DFT results

Calculations on the reaction Si-H + NH3 → Si-NH2 + H2 of one molecule with one Si-H bond in hydrogenated amorphous silicon, with 10% H (modelled as H12Si108) (at one 1.5 Å bond picked as typical, with the attacked Si bonded to H at 1.50, Si at 2.30, Si at 2.32 and Si at 2.32 Å, and the leaving H to 1 Si) with transition-state theory on r2SCAN+rVV10 (remark: not checked against measurements; a learned potential made the glass; other bonds change too; may be several orders of magnitude too high; the highest of 2 saddles; includes the molecule's move from another atom, where it may react more easily; no tunnelling or back reaction) yield an intrinsic rate constant at 25 °C with the molecule in place at the bond (log10 of the value in s⁻¹) of -11.7. With PBEsol, we obtain for polar Pca2₁ HfO2 containing Y on 12.5% of cation sites together with compensating O-site vacancies on 3.12% of O sites ((001) epitaxial film, -2% biaxial strain, alloy modeled by one Hf28Y4O62 SQS) (remark: not checked against measurements) a one third of the trace of the static dielectric tensor at fixed strain of 22.3, an out-of-plane static relative permittivity of the film, strain-clamped of 25.3, a tr(ε∞)/3 of 4.99, a static dielectric tensor component ε11 at fixed strain, with 1 along the long axis a of 19.4, a clamped static relative permittivity along b of 22.1 and a static k value along the polar c axis at fixed strain of 25.3. Calculations on O on N's site next to Zr on Al's site in wurtzite AlN (space group P63mc) (charge -2, atom: Zr with 1 O at 2.10 Å and 4 N at 2.14 to 2.94 Å, part of the defect) with r2SCAN ΔSCF (remark: such values missed their lab check, which had only other elements) yield a Zr 3d core-level binding energy shift relative to substitutional Zr on the Al site in charge state +1 of -3.38 eV, an initial-state Zr 3d binding-energy shift with respect to the Zr_Al defect with charge +1 of -2.68 eV and a final-state contribution to the Zr 3d core-level shift relative to Zr on the Al site in charge state +1 of -0.70 eV. Calculations on In2O3:B (Ia-3, 6.25% of In sites, [B] = 1.9×10²¹ cm⁻³) (neutral dopant in a periodic supercell, site coordinated by 6 O, undoped r2SCAN lattice parameters, site symmetry 1, without SOC) with HSE06 on r2SCAN geometries (remark: not checked against measurements; another form is close in energy, and other methods may prefer it) yield a VBM energy of the doped crystal relative to the pristine VBM, after alignment at the host cores of 0.066 eV, a band-unfolding weight of the VBM state of 72 %, a B contribution to the valence band maximum of 0.0 %, a host-core-aligned shift of the conduction band minimum (CBM) with doping of 0.096 eV, a CBM spectral weight of 90 % and a B contribution to the conduction band minimum of 0.7 %. With HSE06-D3(BJ)//r2SCAN+rVV10, we obtain for the ligand transfer F* + Sn(acac)2 → acac* + SnF(acac), which hands acac to a top Mg atom (originally bonded to 5 F) on MgF2(110) (1.58 nm² cell) (remark: not checked against measurements) an E_ads before reaction (negative = bound) of -1.49 eV, a reaction energy from the separated reactants to the separated products of -0.68 eV, an E(adsorbed products) − E(separated reactants) of -0.95 eV and an E_des of the gaseous product of 0.27 eV. Calculations on interstitial hydrogen in amorphous indium gallium zinc oxide (In:Ga:Zn = 1:3:6) (N = 154 atoms, sample 8) with HSE06 (relaxed in HSE06) + transition-state theory with r2SCAN prefactors (remark: a learned potential made the glass; the activation energy is too high, to judge by measurements) yield a lg(D0 / cm² s⁻¹), charge state +1, Arrhenius fit over 100–400 °C of -0.9. Calculations on SiMe3(NMe2) adsorbed on fluorinated hexagonal La2O3(0001), with 15.0 F per nm² (coverage 0.83 per nm², intact) with rev-vdW-DF2//r2SCAN+rVV10 (remark: not checked against measurements; one of several forms of this termination; the surface is metastable, as it has a lower form) yield an E_ads (negative for stable adsorption) of -1.01 eV. Calculations on the reaction Ti(CH3)2Cp2* → Ti(CH2)(CH3)Cp2* + H* on Si-terminated C54-TiSi2(111) precovered with 8.8 Cl per nm² (surface cell area 1.82 nm²) with harmonic transition-state theory on optB88-vdW//rev-vdW-DF2 (remark: the same calculation in rev-vdW-DF2 missed its lab check on clean surfaces' barriers; the barrier may be far too high, as the path may not begin at the reactant's lowest pose; the surface itself rearranges; counts from the reactant's rearranged layer; the top may be too high, as its layer is in a higher form than the reactant's; may include a further rebuilding of the surface; only an estimate, as no saddle converged; may be too fast, as any rise to the separated fragments isn't counted) yield a common logarithm of the reaction probability per surface collision from the gas phase at 300 °C, layer blocking not included of -22.7. Calculations on the gas-phase ligand exchange Hf(N(CH3)2)4 + BCl3 → Hf(N(CH3)2)3Cl + BCl2N(CH3)2 with PW6B95-D3(BJ)//ωB97X-D3(BJ) (remark: not checked against measurements) yield a heat of reaction ΔH at 298 K of -186.2 kJ mol⁻¹. Calculations on a Ga atom (bonded to 4 O at 1.81 to 1.88 Å) (the 3rd highest in coupling of 3 such) in amorphous In-Ga-Zn oxide (In:Ga:Zn = 1:2:1) (defect-free, quenched sample 6) with r2SCAN with semicore states (remark: such values missed their lab check; a learned potential made the glass; the sign means little, as η is near 1) yield a ⁷¹Ga quadrupolar coupling constant C_Q of -18.5 MHz. Calculations on an O atom (bonded to 3 Ga at 1.86 to 1.88 Å) (the highest in coupling of 3 such) in non-crystalline Ga-Zn oxide of metal composition Ga:Zn = 2:1 (pristine, quenched model 8) with LAK on r2SCAN geometries (remark: such values missed their lab check; a learned potential made the glass) yield a ¹⁷O quadrupolar coupling constant C_Q of 5.48 MHz. With HSE06, we obtain for Rh_Mg in cubic MgO (space group Fm-3m, No. 225) (lowest formation energy configuration for each q) (remark: not checked against measurements) a defect relaxation volume in charge state -1 at EF = E_VBM of 9.0 Å³ and a charge-state -1 relaxation volume, Fermi level pinned to the conduction band edge of -1.3 Å³. Calculations on orthorhombic OsSc3C4 (space group Immm, No. 71) with PBEsol (remark: not checked against measurements; the lattice has imaginary phonons at 295 K in one or more functionals) yield a specific Sharvin conductance, (111) plane of 0.476 ×10¹⁵ S/m² and an average Sharvin conductance per unit area over all plane orientations of 0.446 ×10¹⁵ S/m². With RPBE, we obtain for a Si dangling bond (backed by three Si) near the interface of HfO2 on Si(001) (0.6 Å into the Si from interface 1, the upper (001) face of Si against HfO2, total charge 0, reaction: Si-H + HF → Si-F + H2) (remark: one path at one site in one model; not checked against measurements) an EIS − [E(neutral passivated site) + E(HF, gas)] of 0.72 eV, a saddle-point energy measured from the neutral passivated site and a gas-phase HF molecule at infinite separation of 1.82 eV, a final-state energy EFS measured from the neutral passivated site and gas-phase HF at infinite separation of 0.27 eV and a ΔE_rxn (separated reactants → separated products) of -0.56 eV. With r2SCAN+rVV10, we obtain for a freestanding Hf0.5Zr0.5O2 membrane with (101) faces and 6 cation layers, derived from the tetragonal P42/nmc polymorph (Miller indices referred to a 3.6 × 3.6 × 5.2 Å cell, Hf and Zr alternating plane by plane, unpassivated, 2 Ga on Hf sites and 1 O vacancy per 45 Å² surface cell, dopants in the central layers) (remark: not checked against measurements; the doped film is only metastable) an average bond-vector distortion on doping, cation layer 1 from the surface, two-face average of 0.15 Å, an average bond-vector distortion on doping, cation layer 2 from the surface, two-face average of 0.16 Å and an average bond-vector distortion on doping, cation layer 3 from the surface, two-face average of 0.42 Å. With BEEF-vdW on rev-vdW-DF2 geometries, we obtain for an ordered monolayer of the amine C18H39N (R-NH2 → RNH2*, R = octadecyl) on bare Ti(0001) (4.49 molecules per nm², 1 per cell) (remark: not checked against measurements; r2SCAN+rVV10's magnetism here may be an artefact) a work function of the unfunctionalized surface of 4.53 eV. With PBEsol on rescaled r2SCAN geometries, we obtain for a free-standing 1.07 nm diameter [001] nanowire of orthorhombic IrSi (space group Pnma, No. 62) (40-atom Ir20Si20 repeat unit) an electronic density of states at the Fermi energy, N(EF) of 0.458 states/(eV atom). With LAK on r2SCAN geometries, we obtain for an O atom (bonded to 2 In and 2 Zn; 3.50 Å from the defect) at an O vacancy (charge +2; the missing O was bonded to 2 In and 1 Zn; nearest metals In at 2.4 Å, Zn at 2.6 Å, In at 2.8 Å, In at 3.0 Å and In at 3.1 Å) in non-crystalline In-Zn oxide of metal composition In:Zn = 2:1 (remark: such values missed their lab check; a learned potential made the glass) a ¹⁷O quadrupolar coupling constant C_Q of 2.14 MHz. With PBEsol, we obtain for the band of the antisymmetric deformation of CH3 bonded to O (6 modes per cell) at the reacting site after the step Hf-O-H* + Ti(OMe)4 → Hf-O-Ti(OMe)3* + MeOH (earlier: HfCl4 binds at O-H and loses Cl as HCl, then H2O replaces the grafted group's Cl with OH, releasing HCl (three times)) on α-cristobalite SiO2(101) with a single-silanol density of 4.9 nm⁻² (cell area 1.6 nm²) (remark: not checked against measurements; the product may have lower forms; rough, from few k-points) an in-plane IR intensity per cell (x + y) of 34 km/mol. Calculations on N_O–Li_Zn in monoclinic ZnGaInO4 (space group P2/m, No. 10) (with an ordered cation distribution, O site with local environment 2 Ga + 2 Zn, mean neighbour distance 2.03 Å, net spin moment 2 μB when the charge is +2 and 1 μB when it is +1, in a metastable geometry when it is +2) with DD-r2SCAN (remark: one charge is never the lowest (negative U); such barriers missed their lab check, and real ones can be far lower) yield a classical activation energy for electron capture at charge +2, from the CC diagram of 0.16 eV, a Marcus barrier for electron capture in charge state +2 of 0.17 eV, a classical activation energy for hole capture at charge +1, from the CC diagram of 0.00 eV and a Marcus hole-capture barrier, q = +1 of 0.00 eV. Calculations on the Ge–O bond-breaking reaction Ge(OH)F2-OSiH3 + F⁻ in water (SiGe oxide cluster model) (plus 3 explicit H2O, etchant conc. 1 M, proceeding associatively) with r2SCAN-D4/SMD//B3LYP-D4 (remark: this method missed its lab check) yield a relative Gibbs energy of the pre-reactive complex (25 °C, separated reactants as zero) of 8.7 kJ mol⁻¹, a first transition-state free energy referenced to the reactants at infinite separation (germanium–oxygen bond formation, 25 °C) of 9.1 kJ mol⁻¹, a G_rel of the 1st intermediate (adduct, T = 25 °C, referenced to separated reactants) of -24.5 kJ mol⁻¹, a Gibbs free energy change from the separated reactants to the second intermediate, an adduct, at 25 °C of -37.2 kJ mol⁻¹, a ΔG(TS3) vs. separated reactants (Ge–F formation, H transfer, 25 °C) of -11.6 kJ mol⁻¹ and a Gibbs free energy change for forming the third intermediate (adduct) from the isolated reactants at 25 °C of -21.5 kJ mol⁻¹. Calculations on the reaction Ir(CH2CHCH2)2* + O* → Ir(CH2CHCH2)* + CH2CH(CH2)O* on Ir(111) with rev-vdW-DF2 (remark: the saddle is only one stage's, and another may be higher; a lower path, on which other bonds change too, may exist; the barrier may be far too high, as the path may not begin at the reactant's lowest pose; DFT didn't follow the whole path) yield an Ir–C distance in the transition state, breaking bond of 2.17 Å, a C-O bond length in the transition state (forming bond) of 2.02 Å, a magnitude of the imaginary frequency at the transition state in the rigid-slab approximation of 408 cm⁻¹, a q_Bader(ads) at the TS of -0.41 e and a change in forward activation energy on including zero-point energy of 0.00 eV. Calculations on N_O–Ge_Y in cubic Y2O3 (charge +3, spin 1/2, on the Y site with 6 O at a mean 2.28 Å, about C1 symmetry, nucleus: O with 1 N at 1.35 Å and 3 Y at 2.42 to 2.69 Å, 1.35 Å from the atom with the most spin) with HSE06 yield a site-projected net spin of p character (PAW sphere) of 0.185 electrons. With ωB97M-V//r2SCAN+rVV10, we obtain for SiHMe3 adsorbed on bare GaAs(110) (molecularly adsorbed at 0.74 per nm²) (remark: the same calculation in r2SCAN+rVV10 missed its lab check) an E_ads (negative for stable adsorption) of -0.72 eV.